r²SCAN ΔSCF on r²SCAN+rVV10 geometries run on bare Rh(111) surface, surface Rh atom (bonded to H and 9 Rh, and to C and Co of the adsorbate; 0.1 Å above the adsorbate-free surface's top heavy atom) beside reacted dicobalt hexacarbonyl tert-butylacetylene (split into C10H10Co2O4 (on Rh) and 2 × CO (on Rh)), coverage 1.01 per nm² (remark: its lab check passed, but had no case like this; other products may be lower) finished: rhodium 3d5/2 electron binding energy below the Fermi level after calibration against a single experimental peak = 307.08 eV, Rh 3d5/2 binding energy shift relative to the substrate peak = -0.14 eV, Rh 3d5/2 initial-state shift vs. the substrate line = -0.31 eV, Rh 3d5/2 XPS shift due to final-state effects, measured from the substrate's own peak = 0.17 eV